Computed values

We ran HSE12s on a neutral Au vacancy in V5Au (Cmmm) (24-atom cell) and found that its density of states N(E) averaged over approximately EF ± 0.4 eV is 0.775 states/eV per atom.

When In7As3Sb4 (C2/m) is calculated with HSE06, the density of states N(E) averaged over approximately EF ± 0.4 eV is 0.412 states/eV per atom.

We ran BEEF-vdW on substitutional mercury on the gallium site (HgGa) in ScCu9Ga2 (#12) (1 out of 6) and found that its density of states N(E) averaged over approximately EF ± 0.4 eV is 0.462 states/eV per atom.

When a neutral iron-on-germanium antisite (FeGe) (site 2 of 3) in ZrFe6Ge6 (#191) (supercell of 39 atoms) is calculated with LDA (remark: not the ground state), the density of states N(E) averaged over approximately EF ± 0.4 eV is 1.009 states/eV per atom, the spin polarization around the Fermi energy is -40.16 %, the total spin moment per cell is 25.01 Bohr magnetons and the largest local magnetic moment (spin contribution) is 2.504 Bohr magnetons.